Formula; Space group; Case; experiment; Method; Remark; Result
BaCuYSe3; P21/m; -; -; r²SCAN; doubtful; directional harmonic mean hole mass ⟨1/mh*⟩⁻¹ 0.921 m_0
Nb6Cu3Ag; Amm2; -2.25% biaxial strain in (010), no Poisson relaxation; -; PET-OMat-S (machine-learned potential); -; min. optical phonon freq. at Γ (imag. as negative) 42.85 cm⁻¹
Al5Ge; Cmmm; -; -; MS2; -; density of states N(E) averaged over approximately EF ± 0.2 eV 0.403 states/eV per atom
CdAu2Ag6Zn3; C2/m; -; -; HSE06; -; atomic volume 17.1 Å^3/atom
W3Rh2Pt; P4/mmm; -; -; PBEsol; -; "min. optical phonon freq. at Γ (imag. as negative) 83.64 cm⁻¹; phonon contribution to the basal-plane electrical resistivity at 300 K 10.18 uOhm cm; phonon resistivity ρph parallel to c at T = 300 K 16.30 uOhm cm; electron-phonon coupling strength λ 0.328; electron mean free path at 300 K 11.57 nm"
LiIBr2; P63/mmc; -; -; SevenNet-l3i5 (machine-learned potential); -; ΔEf -0.90 eV atom⁻¹
YTiRh2; P4/mmm; -; -; r²SCAN; -; "volumetric mass density 8.248 g/cm³; ⟨dNN⟩ 2.746 Å; lattice parameter a 3.135 Å; lattice constant c 7.017 Å; average distance from the Rh site to its 13 nearest neighbors 2.935 Å"
Hg2Zn2S3Se; R3m; -; -; PBEsol; -; ΔEf -0.45 eV atom⁻¹
InPO4; Cmmm; -; InPO4 (orthorhombic, Cmcm): band gap 4.5 eV; r²SCAN; -; theoretical band-gap energy 1.82 eV
InGa5BAs7; R3m; +3% strain applied along the [0001] axis; -; PBEsol; -; "strain energy per atom 8.438 meV/atom; σ (uniaxial, tension positive) 4.058 GPa"
Al2Se5; I4/m; -; -; PBEsol; doubtful; directional harmonic mean hole mass ⟨1/mh*⟩⁻¹ 0.686 m_0
Zr3NiO; Cmcm; +0.75% biaxial strain in the (010) plane; -; PET-OMAD-S (machine-learned potential); -; min. optical phonon freq. at Γ (imag. as negative) 102.8 cm⁻¹